First-principles data

Within r2SCAN, FeNiB (P4/mbm) is found to have a density of 7.83 g/cm³, an energy above competing phases of 70 meV/atom, a cohesive energy of 5.37 eV/atom and a states at Fermi level of 0.68 per eV per atom.